DFT results

r2SCAN meta-GGA predicts that Mg2In2O5 [P63/mmc] has a volume of 13 Å³/atom.
TPSS predicts that SnGeSTe [Pm] (-3% strain applied along the [010] axis) (remark: doubtful: the gap is so narrow that the bands may be inverted) has a mean electron mass of 0.29 m_e.
PET-OMat-S (machine-learned potential) predicts that ordered LaAs0.8P0.2 [I4/mmm] has a shear modulus (Hill average) of 36.81 GPa, a Young's modulus (Hill average) of 92.71 GPa, an elastic constant C11 of 110.2 GPa, an elastic constant C12 of 58.65 GPa, an elastic constant C13 of 23.19 GPa and an elastic constant C33 of 147.1 GPa.
DFT (PBEsol) predicts that Co2BiSbO6 [R-3] (without spin polarization) has a volume of 13 Å³/atom.
DFT (PBEsol) predicts that MgCdC2N4 [R-3m] (cell parameters taken from MgZnC2N4) has a mean electron mass of 0.92 m_e.
DFT (PBEsol) gives Cu4ZnGa3 [R-3m] a calculated band gap of 0.0 eV.
r2SCAN meta-GGA gives SrCrO2 [P4/mmm] (+2% biaxial strain in the (100) plane, other dimensions held) a largest spin moment on one atom of 3.399 μB, an energy relative to the unstrained cell of 8.509 meV/atom and a mean in-plane stress, positive in tension of 5.066 GPa.
SCAN+rVV10 gives TaIrCu4 [F-43m] an energy of formation of -0.2 eV/atom.